Within r²SCAN, Zn7Al in P-6m2 is found to have an electrons per atom (filled shells, Zn 3d) of 10, a band centre from the Fermi level (filled shells, Zn 3d) of -8.13 eV, an electrons per atom (filled shells, Al 3p) of 3.5 and a band centre from the Fermi level (filled shells, Al 3p) of -4.41 eV.
Within r²SCAN, η-Fe$_{3}$Mo$_{3}$N in Fd$\bar{3}$m, no. 227 is found to have an electrons per atom (filled shells, Mo 4d) of 5.1, a band centre from the Fermi level (filled shells, Mo 4d) of -2.77 eV, an electrons per atom (filled shells, Fe 3d) of 6.7, a band centre from the Fermi level (filled shells, Fe 3d) of -2.80 eV, an electrons per atom (filled shells, N 2p) of 4.0 and a band centre from the Fermi level (filled shells, N 2p) of -6.52 eV.
Within r2SCAN+rVV10, PbCN2 in Pnma is found to have an electrons per atom (filled shells, Pb 6s) of 1.8, a band centre from the valence band top (filled shells, Pb 6s) of -6.30 eV, an electrons per atom (filled shells, Pb 6p) of 1.1, a band centre from the valence band top (filled shells, Pb 6p) of -3.97 eV, an electrons per atom (filled shells, C 2p) of 1.9 and a band centre from the valence band top (filled shells, C 2p) of -4.98 eV.
Within r2SCAN+rVV10, triclinic C$_{6}$H$_{14}$MgN$_{8}$O$_{14}$ in P$\bar{1}$, no. 2 is found to have an electrons per atom (filled shells, H 1s) of 0.4 and a band centre from the valence band top (filled shells, H 1s) of -6.25 eV.
monoclinic PdTeO$_{4}$ in P2$_{1}$/c, no. 14 was studied in r²SCAN, where its electrons per atom (filled shells, Pd 4d) equals 8.4, its band centre from the valence band top (filled shells, Pd 4d) equals -2.44 eV, its electrons per atom (filled shells, Te 5s) equals 0.8, its band centre from the valence band top (filled shells, Te 5s) equals -11.09 eV, its electrons per atom (filled shells, Te 5p) equals 1.3 and its band centre from the valence band top (filled shells, Te 5p) equals -7.19 eV.
Within r²SCAN, Zr2Si2SeS in P4mm is found to have an electrons per atom (filled shells, S 3p) of 4.6 and a band centre from the Fermi level (filled shells, S 3p) of -4.36 eV.
Within r²SCAN, orthorhombic Sc-Mg compound Sc$_{13}$Mg$_{3}$ in Amm2, no. 38 is found to have an electrons per atom (filled shells, Sc 3d) of 1.9 and a band centre from the Fermi level (filled shells, Sc 3d) of -0.89 eV.
tetragonal Ti-Cu-Zn compound Ti$_{2}$Cu$_{2}$Zn in I4/mmm, no. 139 was studied in r²SCAN, where its electrons per atom (filled shells, Ti 3d) equals 3.0, its band centre from the Fermi level (filled shells, Ti 3d) equals -1.45 eV, its electrons per atom (filled shells, Cu 3d) equals 9.7, its band centre from the Fermi level (filled shells, Cu 3d) equals -3.46 eV, its electrons per atom (filled shells, Zn 3d) equals 10 and its band centre from the Fermi level (filled shells, Zn 3d) equals -7.57 eV.
Within r²SCAN, tetragonal KH$_{4}$F$_{5}$ in I4$_{1}$/a, no. 88 is found to have an electrons per atom (filled shells, K 3p) of 6.0, a band centre from the valence band top (filled shells, K 3p) of -7.98 eV, an electrons per atom (filled shells, H 1s) of 0.3, a band centre from the valence band top (filled shells, H 1s) of -4.37 eV, an electrons per atom (filled shells, F 2p) of 5.6 and a band centre from the valence band top (filled shells, F 2p) of -1.04 eV.
Within r²SCAN, VFeRu in P-3m1 is found to have an electrons per atom (filled shells, V 3d) of 3.9, a band centre from the Fermi level (filled shells, V 3d) of -2.47 eV, an electrons per atom (filled shells, Fe 3d) of 6.6, a band centre from the Fermi level (filled shells, Fe 3d) of -3.02 eV, an electrons per atom (filled shells, Ru 4d) of 7.4 and a band centre from the Fermi level (filled shells, Ru 4d) of -3.29 eV.
Within r²SCAN, KSO3Cl in Pnma is found to have an electrons per atom (filled shells, O 2p) of 4.8 and a band centre from the valence band top (filled shells, O 2p) of -2.54 eV.
tetragonal Sc-Mo-Ga compound Sc$_{2}$MoGa$_{5}$ in I4mm, no. 107 was studied in r²SCAN, where its electrons per atom (filled shells, Ga 4p) equals 2.2 and its band centre from the Fermi level (filled shells, Ga 4p) equals -3.73 eV.